| Formula | Symmetry | Case | Method | Remark | Result |
|---|---|---|---|---|---|
| Fe8Ga (110) surface | I4/mmm | film 11.9 angstroms in thickness | BEEF-vdW | - | net moment 2.19 μB/atom |
| MgAg8In2 | C2/m | - | DFT-PBEsol | - | energy of formation -0.10 eV/atom |
| LaAgPb | - | thin film exposing the (11-20) face, thickness ~7 Å, Mg replacing the outermost Ag atoms | DFT (r2SCAN) | - | theoretical band gap 0.00 eV |
| InSnI3 | C2/m | - | DFT-PBEsol | without LO-TO splitting | top optical phonon 127 cm-1 |
| SrPdTe (11-20) surface | P-6m2 | film 4.6 angstroms in thickness | sX-LDA | doubtful: this k-mesh is coarse for a metal | ionization energy 4.58 eV |
| La2CuZn4Ga3 | C222 | - | DFT (r2SCAN) | - | density of states within about 0.4 eV of the Fermi level 0.438 states/eV per atom |
| NiTa2Se6 | C2/m | nanosheet, 1-layer slab | rVV10 | - | energy of formation -0.50 eV/atom |
| Ta2Sn3SSe9 | P3m1 | neutral missing tantalum atom (v_Ta) (site 1 of 2), 45-atom cell, μ_i = μ_i(pure element) | PET-MAD-S 1.6 (machine-learned potential) | doubtful: it includes the strain energy of another functional's geometry | defect formation energy 3.73 eV |
| Ti3WAl2C2 | P3m1 | neutral missing carbon atom (v_C) (next to 6 Ti), cell size N_atoms = 32 | hybrid DFT (HSE06) | - | density of states within about 0.4 eV of the Fermi level 0.345 states/eV per atom |
| TiTaC2 | R-3m | molybdenum incorporated on the titanium sublattice (Mo_Ti) (site 2 of 3), doped with 8.33% molybdenum | hybrid DFT (HSE06) | - | density of states within about 0.4 eV of the Fermi level 0.230 states/eV per atom |
| Cd4MgZnS6 | P1 | - | hybrid DFT (HSE06) | - | mean distance from Zn to its 4 nearest neighbours 2.370 Å |
| TiMo2Ga2 (100) surface | P4/mbm | film 16.7 angstroms in thickness | DFT (r2SCAN) | - | density of states within about 0.2 eV of the Fermi level 0.608 states/eV per atom |
| Ti4CuZn (110) surface | P4/mmm | film 8.2 angstroms in thickness | DFT-PBEsol | - | work function 4.09 eV |
| VW3CN3 | P3m1 | - | PET-MAD-S 1.6 (machine-learned potential) | - | bulk modulus 314 GPa |
| Ba2CP2Br2 | C2/m | - | DFT-PBEsol | - | mean electronic relative permittivity 4.867; long-wavelength refractive index (mean over directions) 2.206 |
| Ca4AuSnN2 (110) surface | Amm2 | film 4.3 angstroms in thickness | hybrid DFT (HSE06) | - | work function 3.17 eV |
| PtPdTe4 | C2/m | (110) surface, 7.9 Å film | HISS | - | work function 4.99 eV |
| Mg3Rh3In | R-3m | neutral indium self-interstitial (In_i), cell size N_atoms = 28 | hybrid DFT (HSE06) | - | density of states within about 0.4 eV of the Fermi level 0.201 states/eV per atom |
| Cu2NiSiO5 | C2/m | - | r2SCAN+rVV10 | doubtful: it includes the strain energy of another functional's geometry | energy of formation -1.59 eV/atom |
| ZrFeRhGa | F-43m | neutral zirconium-on-gallium antisite defect (Zr_Ga), cell size N_atoms = 32 | DFT (r2SCAN) | - | density of states within about 0.4 eV of the Fermi level 0.449 states/eV per atom |
| InGa6As7 | I-4m2 | neutral indium-on-arsenic antisite defect (In_As) (site 1 of 4), cell size N_atoms = 28 | hybrid DFT (HSE06) | doubtful | net spin moment of the cell 0.000 μB |
| In2AlTe4 | I-42m | (101) surface, 17.0 Å film | hybrid DFT (HSE06) | doubtful: it includes the strain energy of another functional's geometry | surface energy 0.21 J/m2 |
| RhCoPt2 | R-3m | - | DFT (r2SCAN) | - | density of states within about 0.2 eV of the Fermi level 1.129 states/eV per atom; mean Fermi velocity 3.796 10⁵ m/s; spin polarisation near the Fermi level -24.10 %; largest spin moment on one atom 2.156 μB |
| Ba3In2O4S2 | I4/mmm | (101) surface, 8.4 Å film | r2SCAN+D3(BJ)-ATM | - | ionization energy 4.71 eV |
| Pt4Pd4Bi | I4/mmm | (100) surface, 12.7 Å film | DFT (r2SCAN) | - | work function 4.74 eV |
| Ca2VO4 (010) surface | Pbam | film 9.2 angstroms in thickness | HSEsol | - | theoretical band gap 3.28 eV |
| VWPd4 | P4/mmm | - | PET-OMat-S (machine-learned potential) | - | volume 15.0 Å³/atom |
| Be2Ru (10-10) surface | P6_3/mmc | film 11.2 angstroms in thickness | DFT-PBEsol | - | density of states within about 0.2 eV of the Fermi level 0.696 states/eV per atom |
| CoNi3 (11-20) surface | R-3m | film 3.7 angstroms in thickness | DFT-PBEsol | - | net moment 1.05 μB/atom |
| Ag2SiTe3 | Cc | - | r2SCAN+D3(BJ)-ATM | - | theoretical band gap 0.68 eV |
| HfZrS2Se2 | P3m1 | tellurium incorporated on the selenium sublattice (Te_Se) (site 4 of 4), 1/16 substitution | r2SCAN+D3(BJ) | - | lattice constant a 3.719 Å; lattice constant c 24.23 Å; mean distance from the doped site to its 3 nearest neighbours 2.890 Å; change in volume per atom 0.880 % |
| K3Cl2I (11-20) surface | P-3m1 | film 11.4 angstroms in thickness | hybrid DFT (HSE06) | - | theoretical band gap 4.52 eV |